NaOsH2Br8 (space group C2/m) | r²SCAN+rVV10 | electron band mass 2.80 m₀
NaLaOsH6 (space group F-43m) | r2SCAN | electron band mass 0.89 m₀
Zr₆AsCl₁₅ (space group Im-3m, #229) | r2SCAN | electron band mass 1.20 m₀
In₂SiF₆ (space group Fm-3m, #225) | r2SCAN | electron band mass 0.54 m₀
ErCrO₄ (space group I4₁22, #98) | r²SCAN+U | electron band mass 4.10 m₀
RbK₂ScV₂O₈ (space group P-3m1, #164) | r2SCAN | electron band mass 1.60 m₀
Rb₂TiCl₂F₄ (space group C2/m, #12) | r2SCAN | electron band mass 34.00 m₀
Ba₃(BO₃)(PO₄) (space group P6₃mc, #186) | r2SCAN | electron band mass 0.71 m₀